## CuFe2S3 (space group Pnma), P substituting for S (next to 2 Cu and 2 Fe), 1 in 12
r2SCAN meta-GGA results
remark: doubtful: the run may have ended in a false, metastable or unconverged electronic or spin state
average DOS within approximately ±0.4 eV of the Fermi level: 0.696 states/eV per atom

## MgNi3 (space group P-4m2), Pd substituting for Ni (12-fold site), 11.1% Pd
HISS results
average DOS within approximately ±0.4 eV of the Fermi level: 0.434 states/eV per atom

## trigonal potassium hexachloroniobate(IV) (space group P-3m1), neutral hydrogen at an interstitial site (H_i), calculated in a cell of 27 atoms
r2SCAN+D3(BJ) results
average DOS within approximately ±0.4 eV of the Fermi level: 0.650 states/eV per atom

## trigonal PtNi2Al3 (space group P-3m1)
HSE06 hybrid DFT results
average DOS within approximately ±0.4 eV of the Fermi level: 0.301 states/eV per atom